DFT results

an As dangling bond (backed by two Ga) with O in place of the As near the interface of Al2O3 on As-terminated GaAs(001) (0.7 Å beneath the top (001) surface of GaAs, As-terminated, in contact with Al2O3, interface 1) was studied in DFT (r2SCAN) (remark: one site in one model; not checked against measurements), where its passivation reaction energy (negative if exothermic) exchanging atoms with O2 molecules and grey As (Fermi level at mid-gap of GaAs) equals -1.91 eV.